Simulation summary

Formula	Space group	Case	Theory	Remark	Result
Ge2Bi3SbTe8	-	two-dimensional (2D) nanosheet, +1.5% biaxial strain in its plane	r²SCAN	doubtful	ionization potential 5.29 eV
InCuO	Cmme	at 6 GPa	SevenNet-l3i5 (machine-learned potential)	doubtful: it relaxed to a cell whose proportions differ from the given one's by over 8%	volume 14.1 Å³/atom
In3GaAs3Sb	Pmm2	on the lattice of In3GaP3Sb	PBE+D3(BJ)	-	calculated band gap 0.00 eV
PtCoNi2Si2	P3m1	on the lattice of PtPdNi2Si2	LDA	-	density of states within about 0.2 eV of the Fermi level 0.477 states/eV per atom
cinnabar-type HgSe	P3221	+1.5% biaxial strain in the (0001) plane	PET-MAD-S 1.6+D3(BJ) (machine-learned potential)	-	lowest optical phonon at the zone centre (negative if imaginary) 32.57 cm⁻¹
SrZrB4C4	P4/m	-	PBEsol	-	volume 10.0 Å³/atom
ordered Mg0.5Zn0.5O	R3m	at 4 GPa	PBEsol	-	lattice constant a 3.201 Å; lattice constant c 31.21 Å; density 4.376 g/cm³; mean distance to the nearest neighbour 1.954 Å; shortest distance from O to its first shell of neighbours 1.946 Å; longest distance from O to its first shell of neighbours 1.964 Å
Hg3Pb2SiCl18	-	two-dimensional (2D) nanosheet	r²SCAN	-	electron affinity 6.20 eV
ordered Ba0.5Sr0.5RuO3	Imm2	+2% biaxial strain in the (001) plane	LDA	doubtful	magnetic moment 0.26 μB/atom
ordered In0.5Al0.5P0.5Sb0.5	Pmm2	-	r2SCAN+rVV10	-	calculated smallest direct gap 0.486 eV
TiSn3O6	P4/mmm	-	SevenNet-0 (machine-learned potential)	-	volume 13.2 Å³/atom
ordered CdS0.8Se0.2	Immm	-	MACE-MPA-0 (machine-learned potential)	-	bulk modulus 67 GPa